{"compound": "perovskite BaTiO3", "system": "(111) film at -2% biaxial strain, space group R3m, pseudocubic axes a ≤ b ≤ c", "method": "DFT (LDA)", "remark": "the same calculation in r2SCAN+rVV10 missed its lab check; the cell is polar, so this may be a frozen ferroelectric's response; r2SCAN+rVV10 missed a lab check of how strain shifts anatase's soft mode", "soft-mode fraction of the ionic dielectric constant along a": 0.70, "soft-mode fraction of the ionic dielectric constant along b": 0.70, "ratio of the soft-mode dielectric strength to the ionic permittivity along c": 0.70}
{"compound": "anatase-type TiO2 with Ti-site co-doping by 1 Pb and 2 Ta per 8 formula units", "system": "most favorable arrangement found, P2 symmetry, no external stress, a ≤ b in the ideal anatase frame", "method": "DFT (LDA)", "remark": "the same calculation in r2SCAN+rVV10 missed its lab check; functionals disagree on how polar it is; one mode may be slightly unstable", "soft-mode fraction of the ionic dielectric constant along a": 0.20, "soft-mode fraction of the ionic dielectric constant along b": 0.20}
{"compound": "perovskite BaSnO3", "system": "(111) film at +2% biaxial strain, space group R-3m, pseudocubic axes a ≤ b ≤ c", "method": "r2SCAN+rVV10", "remark": "this method missed its lab check; functionals give different space groups; r2SCAN+rVV10 missed a lab check of how strain shifts anatase's soft mode", "soft-mode fraction of the ionic dielectric constant along a": 0.30, "soft-mode fraction of the ionic dielectric constant along b": 0.30}
{"compound": "(110) MgO/BeO superlattice in the rock-salt structure", "system": "7 and 1 cation planes in turn, stress-free, space group Pm, pseudocubic axes a ≤ b", "method": "r2SCAN+rVV10", "remark": "this method missed its lab check", "soft-mode fraction of the ionic dielectric constant along a": 0.12, "soft-mode fraction of the ionic dielectric constant along b": 0.12}